{"formula": "LaP", "sg": "Fm-3m", "case": "with the lattice vectors of AmP", "xc": "PBEsol+SOC", "DOS within ~0.2 eV of E_F [states/eV per atom]": 0.151}
{"formula": "CaPtPdGe2", "sg": "I-4m2", "xc": "DFT-LDA", "DOS within ~0.2 eV of E_F [states/eV per atom]": 0.519}
{"formula": "NbCu7", "sg": "Fm-3m", "xc": "r²SCAN-L", "DOS within ~0.2 eV of E_F [states/eV per atom]": 0.995, "maximum atom-resolved spin moment [μ_B]": 0.000}
{"formula": "InB2NSb2", "sg": "P3m1", "xc": "LDA+SOC", "DOS within ~0.2 eV of E_F [states/eV per atom]": 0.083}
{"formula": "ZrNbMn4", "sg": "F-43m", "case": "spins up-up-down-down", "xc": "r2SCAN meta-GGA", "DOS within ~0.2 eV of E_F [states/eV per atom]": 1.163, "maximum atom-resolved spin moment [μ_B]": 2.978}
{"formula": "fcc Al", "case": "+2.25% [001]/[110] shear strain", "xc": "mTASK", "DOS within ~0.2 eV of E_F [states/eV per atom]": 0.283, "average v_F [10⁵ m/s]": 17.14}
{"formula": "In2ZnSiO4", "sg": "C2/m", "xc": "DFT (PBEsol)", "DOS within ~0.2 eV of E_F [states/eV per atom]": 0.032}
{"formula": "Co2ZrSi2", "sg": "I4/mmm", "case": "-1.5% biaxial strain in the (100) plane", "xc": "HSE06 hybrid DFT", "DOS within ~0.2 eV of E_F [states/eV per atom]": 0.282}